We ran LDA on a neutral missing Mg atom (next to 4 Al and 8 Mg) in Mg6InAl (space group P4/mmm) (32-atom supercell, elemental reference states) (remark: doubtful: it includes the strain energy of another functional's geometry) and found that its energy of formation is 0.88 eV.
We ran r2SCAN on a neutral missing Ca atom in CaMg2Au2 (space group P4/mmm) (30-atom supercell, elemental reference states) and found that its energy of formation is 3.05 eV.
We ran vdW-DF-cx on a neutral missing Ni atom (11-fold site) in TiNi5Si (space group P4/mmm) (28-atom supercell, elemental reference states) (remark: doubtful: it includes the strain energy of another functional's geometry) and found that its energy of formation is 1.88 eV.
We ran MS-PBEl on a neutral B vacancy (site 1 of 2) in Ga4B2As5Sb (space group P3m1) (36-atom cell, from the pure elements) (remark: doubtful: it includes the strain energy of another functional's geometry) and found that its energy of formation is 0.83 eV.